Q: What does r2SCAN+rVV10 give for Mg₃In₂Se₆ (space group R3, #146) (at 300 K)?
A: The cubic anharmonic force as a percentage of the harmonic force at classical thermal displacements is 21, the four-phonon scattering as a percentage of all scattering of heat-carrying phonons is 9 and the off-diagonal contribution to lattice thermal conductivity in percent is 2.

Task: estimate the r²SCAN result for Y₃CuGeS₇ (space group P6₃, #173) (at 300 K).
Answer: cubic anharmonic force as a percentage of the harmonic force at classical thermal displacements 18, four-phonon scattering as a percentage of all scattering of heat-carrying phonons 8 and off-diagonal contribution to lattice thermal conductivity in percent 11

Task: estimate the r2SCAN+rVV10 result for ordered CdSnSb₀.₅P₁.₅ (space group C2, #5) (at 300 K).
Answer: cubic anharmonic force as a percentage of the harmonic force at classical thermal displacements 18, four-phonon scattering as a percentage of all scattering of heat-carrying phonons 15 and off-diagonal contribution to lattice thermal conductivity in percent 1

Q: What does r²SCAN give for η-TiNi₃ (at 600 K)?
A: The cubic anharmonic force as a percentage of the harmonic force at classical thermal displacements is 20, the four-phonon scattering as a percentage of all scattering of heat-carrying phonons is 16 and the off-diagonal contribution to lattice thermal conductivity in percent is 9.

Task: estimate the r²SCAN result for sulvanite-type copper vanadium selenide (at 600 K).
Answer: cubic anharmonic force as a percentage of the harmonic force at classical thermal displacements 27, four-phonon scattering as a percentage of all scattering of heat-carrying phonons 21 and off-diagonal contribution to lattice thermal conductivity in percent 3

Task: estimate the r2SCAN+rVV10 result for KAs₄O₆I (space group P6/mmm, #191) (at 300 K).
Answer: cubic anharmonic force as a percentage of the harmonic force at classical thermal displacements 15, four-phonon scattering as a percentage of all scattering of heat-carrying phonons 23 and off-diagonal contribution to lattice thermal conductivity in percent 11

Q: What does r2SCAN+U+rVV10 give for InCrF₄ (space group C2/m, #12) (at 300 K)?
A: The cubic anharmonic force as a percentage of the harmonic force at classical thermal displacements is 19, the four-phonon scattering as a percentage of all scattering of heat-carrying phonons is 25 and the off-diagonal contribution to lattice thermal conductivity in percent is 16.

Task: estimate the r²SCAN result for magnesium monosulfide (MgS) (space group P6₃mc, #186) (at 300 K).
Answer: cubic anharmonic force as a percentage of the harmonic force at classical thermal displacements 21, four-phonon scattering as a percentage of all scattering of heat-carrying phonons 11 and off-diagonal contribution to lattice thermal conductivity in percent 2

Q: What does r²SCAN give for KZn4SbO7 (space group P63mc) (at 600 K)?
A: The cubic anharmonic force as a percentage of the harmonic force at classical thermal displacements is 25, the four-phonon scattering as a percentage of all scattering of heat-carrying phonons is 26 and the off-diagonal contribution to lattice thermal conductivity in percent is 24.

Q: What does r2SCAN+U give for Co₂(SeO₃)F₂ (space group Pnma, #62) (at 300 K)?
A: The cubic anharmonic force as a percentage of the harmonic force at classical thermal displacements is 17, the four-phonon scattering as a percentage of all scattering of heat-carrying phonons is 5 and the off-diagonal contribution to lattice thermal conductivity in percent is 10.

Task: estimate the r2SCAN+rVV10 result for antiperovskite Sr3SnO (space group Pm-3m) (at 300 K).
Answer: cubic anharmonic force as a percentage of the harmonic force at classical thermal displacements 14, four-phonon scattering as a percentage of all scattering of heat-carrying phonons 13 and off-diagonal contribution to lattice thermal conductivity in percent 4

Task: estimate the r²SCAN result for SrY2Si3O10 (space group P-1) (at 600 K).
Answer: cubic anharmonic force as a percentage of the harmonic force at classical thermal displacements 19, four-phonon scattering as a percentage of all scattering of heat-carrying phonons 17 and off-diagonal contribution to lattice thermal conductivity in percent 35

Task: estimate the r²SCAN result for Y₂Be₂SiO₇ (space group P4̄2₁m, #113) (at 600 K).
Answer: cubic anharmonic force as a percentage of the harmonic force at classical thermal displacements 20, four-phonon scattering as a percentage of all scattering of heat-carrying phonons 10 and off-diagonal contribution to lattice thermal conductivity in percent 22

Q: What does r²SCAN give for SrCaYRuO₆ (space group Pc, #7) (at 600 K)?
A: The cubic anharmonic force as a percentage of the harmonic force at classical thermal displacements is 21, the four-phonon scattering as a percentage of all scattering of heat-carrying phonons is 18 and the off-diagonal contribution to lattice thermal conductivity in percent is 40.

Task: estimate the r²SCAN result for monoclinic bismuth scandium oxide (at 300 K).
Answer: cubic anharmonic force as a percentage of the harmonic force at classical thermal displacements 15, four-phonon scattering as a percentage of all scattering of heat-carrying phonons 17 and off-diagonal contribution to lattice thermal conductivity in percent 19

Q: What does r²SCAN give for CaAl₂Se₂S₂ (space group Cccm, #66) (at 300 K)?
A: The cubic anharmonic force as a percentage of the harmonic force at classical thermal displacements is 17, the four-phonon scattering as a percentage of all scattering of heat-carrying phonons is 13 and the off-diagonal contribution to lattice thermal conductivity in percent is 10.

Q: What does r²SCAN give for LaAgOSe (space group P4/nmm, #129) (at 300 K)?
A: The cubic anharmonic force as a percentage of the harmonic force at classical thermal displacements is 18, the four-phonon scattering as a percentage of all scattering of heat-carrying phonons is 14 and the off-diagonal contribution to lattice thermal conductivity in percent is 8.

Q: What does r²SCAN give for BaCu3O4 (space group Cmmm) (at 600 K)?
A: The cubic anharmonic force as a percentage of the harmonic force at classical thermal displacements is 29, the four-phonon scattering as a percentage of all scattering of heat-carrying phonons is 15 and the off-diagonal contribution to lattice thermal conductivity in percent is 16.

Task: estimate the r2SCAN+U result for MnNbO3 (space group P-1) (at 300 K).
Answer: cubic anharmonic force as a percentage of the harmonic force at classical thermal displacements 16, four-phonon scattering as a percentage of all scattering of heat-carrying phonons 7 and off-diagonal contribution to lattice thermal conductivity in percent 5

Task: estimate the r2SCAN+rVV10 result for Pt₂IrO₆ (space group C2/m, #12) (at 600 K).
Answer: cubic anharmonic force as a percentage of the harmonic force at classical thermal displacements 17, four-phonon scattering as a percentage of all scattering of heat-carrying phonons 11 and off-diagonal contribution to lattice thermal conductivity in percent 1

Task: estimate the r²SCAN result for Ba₂HfSnO₆ (space group Fm3̄m, #225) (at 600 K).
Answer: cubic anharmonic force as a percentage of the harmonic force at classical thermal displacements 20, four-phonon scattering as a percentage of all scattering of heat-carrying phonons 18 and off-diagonal contribution to lattice thermal conductivity in percent 11

Task: estimate the r2SCAN+U result for Cu₂Mn₃O₈ (space group C2/m, #12) (at 600 K).
Answer: cubic anharmonic force as a percentage of the harmonic force at classical thermal displacements 20, four-phonon scattering as a percentage of all scattering of heat-carrying phonons 9 and off-diagonal contribution to lattice thermal conductivity in percent 9

Task: estimate the r2SCAN+U result for Na₃CoO₃ (space group P1̄, #2) (at 300 K).
Answer: cubic anharmonic force as a percentage of the harmonic force at classical thermal displacements 22, four-phonon scattering as a percentage of all scattering of heat-carrying phonons 10 and off-diagonal contribution to lattice thermal conductivity in percent 16

Task: estimate the r2SCAN+rVV10 result for KSnAs (space group P6₃mc, #186) (at 600 K).
Answer: cubic anharmonic force as a percentage of the harmonic force at classical thermal displacements 28, four-phonon scattering as a percentage of all scattering of heat-carrying phonons 20 and off-diagonal contribution to lattice thermal conductivity in percent 6

Task: estimate the r²SCAN result for AgPN₂ (space group I4̄2d, #122) (at 300 K).
Answer: cubic anharmonic force as a percentage of the harmonic force at classical thermal displacements 13, four-phonon scattering as a percentage of all scattering of heat-carrying phonons 20 and off-diagonal contribution to lattice thermal conductivity in percent 2

Q: What does r2SCAN+U give for Ca₂CrTaO₆ (space group P2₁/c, #14) (at 300 K)?
A: The cubic anharmonic force as a percentage of the harmonic force at classical thermal displacements is 14, the four-phonon scattering as a percentage of all scattering of heat-carrying phonons is 6 and the off-diagonal contribution to lattice thermal conductivity in percent is 7.

Task: estimate the r²SCAN result for antipolar orthorhombic zirconium(IV) oxide (at 300 K).
Answer: cubic anharmonic force as a percentage of the harmonic force at classical thermal displacements 12, four-phonon scattering as a percentage of all scattering of heat-carrying phonons 4 and off-diagonal contribution to lattice thermal conductivity in percent 7

Task: estimate the r2SCAN+rVV10 result for Ba₂SeF₂ (space group I4/mmm, #139) (at 300 K).
Answer: cubic anharmonic force as a percentage of the harmonic force at classical thermal displacements 20, four-phonon scattering as a percentage of all scattering of heat-carrying phonons 14 and off-diagonal contribution to lattice thermal conductivity in percent 3

Task: estimate the r²SCAN result for Eu2BN2Br (space group R-3m) (at 300 K).
Answer: cubic anharmonic force as a percentage of the harmonic force at classical thermal displacements 19, four-phonon scattering as a percentage of all scattering of heat-carrying phonons 25 and off-diagonal contribution to lattice thermal conductivity in percent 2

Q: What does r2SCAN+rVV10 give for Sr₅As₄ (space group Cmce, #64) (at 300 K)?
A: The cubic anharmonic force as a percentage of the harmonic force at classical thermal displacements is 20, the four-phonon scattering as a percentage of all scattering of heat-carrying phonons is 6 and the off-diagonal contribution to lattice thermal conductivity in percent is 14.

Task: estimate the r²SCAN result for KP₄N₇ (space group Pnma, #62) (at 600 K).
Answer: cubic anharmonic force as a percentage of the harmonic force at classical thermal displacements 16, four-phonon scattering as a percentage of all scattering of heat-carrying phonons 19 and off-diagonal contribution to lattice thermal conductivity in percent 19

Task: estimate the r2SCAN+U result for FeCrIrO₆ (space group P3̄1c, #163) (at 600 K).
Answer: cubic anharmonic force as a percentage of the harmonic force at classical thermal displacements 22, four-phonon scattering as a percentage of all scattering of heat-carrying phonons 6 and off-diagonal contribution to lattice thermal conductivity in percent 16